With r2SCAN, we obtain for B11 AgZr (001) (P4/nmm) (top layer Ag, then Zr) a mean in-plane tensile surface stress of 2.5 N/m.

Calculations on P_i in KP3Si2 (C2/c) with HSE06 yield a (0/+1) CTL above the VBM of 1.57 eV, a (0/+1) CTL below the CBM of 0.11 eV, a (-1/0) CTL above the VBM of 1.59 eV and a (-1/0) CTL below the CBM of 0.09 eV.

Calculations on Al_Hf in Ba3F10Hf (Cmcm) with HSE06 (remark: further charges may be stable) yield a (-1/0) CTL above the VBM of 2.12 eV and a (-1/0) CTL below the CBM of 6.83 eV.

Calculations on Ta on W's site in 3R-WSe2 (R3m) (in the growth that favours it most) with r2SCAN+rVV10 with HSE06 band edges yield a formation energy (EF = Eg/2) of -0.51 eV.

With PBE0, we obtain for Ca on Hf's site next to Sn on Hf's site in monoclinic HfO2 (P21/c) (remark: some electrons of Ca_Hf–Sn_Hf(-4) may be the host's own) a binding energy Eb (positive = bound) for (Ca_Hf-Sn_Hf) (q = -4) formed from Ca_Hf (q = -2) + Sn_Hf (q = -2) of -0.65 eV.

With r2SCAN+rVV10, we obtain for the (001) surface of Sc2TeSe2 (Immm) (ending in half a plane of Te over Sc, from the bulk band edges) an E_vac − E_CBM of 5.18 eV.

Calculations on Ca6MnN5 (10-12) (P6_3/mcm) (top layer Ca, then N, from the bulk band edges) with HSE06 yield an E_vac − E_CBM of 0.56 eV.

With r2SCAN with HSE06 band edges, we obtain for C_O in M-LiO8Ta3 (8f site at (0.12, 0.32, 0.08), most favorable growth conditions for the defect) a formation energy in the +4 charge state with the Fermi level at the valence band maximum of -7.38 eV, a formation energy in the +3 charge state with the Fermi level at the valence band maximum of -4.59 eV, a formation energy in the +2 charge state with the Fermi level at the valence band maximum of -2.03 eV, a formation energy in the +1 charge state with the Fermi level at the valence band maximum of 1.04 eV, a formation energy in the -1 charge state with the Fermi level at the valence band maximum of 8.21 eV and a formation energy in the -2 charge state with the Fermi level at the valence band maximum of 11.26 eV.